First-principles data

## short-circuited metal-ferroelectric-metal capacitor with (001)-oriented Pca21 HfO$_{2}$ and RuAl(110) electrodes, 8 cation layers thick, CsCl-type RuAl strained to match the film, abrupt interfaces, single domain, polarization referenced to cubic fluorite
TASK on r2SCAN+rVV10 geometries results
remark: not checked against measurements
out-of-plane E-field in the film (negative if depolarizing): 4.0 MV/cm